The C-Nb pair (C_O–Nb_Zr) in monoclinic zirconium(IV) oxide (No. 14) (charge -2, spin 1/2, on the O site with 4 Zr at a mean 2.21 Å, about C1 symmetry, nucleus: Zr with 6 O at 2.08 to 2.30 Å and 1 C at 2.15 Å, 3.3 Å from the atom with the most spin) was studied in PBEsol on HSE06 geometries (remark: not checked against measurements; the sign means little, as η is near 1), where its ⁹¹Zr nuclear quadrupole coupling constant (NQCC) equals -19.9 MHz.